formula; functional; remark; log10(k_∞/cm³ molecule⁻¹ s⁻¹) at 100 °C; log10(k_∞/cm³ molecule⁻¹ s⁻¹) at 200 °C; log10(k_∞/cm³ molecule⁻¹ s⁻¹) at 300 °C; log10(k_∞/cm³ molecule⁻¹ s⁻¹) at 400 °C
the gas-phase addition OsO4 + CH3OH → OsO3(CH3O)(OH); transition-state theory with Eckart tunneling on r2SCAN-D4//ωB97X-D3(BJ); "not checked against measurements; may be far slower at low pressure"; -24.7; -22.4; -20.8; -19.7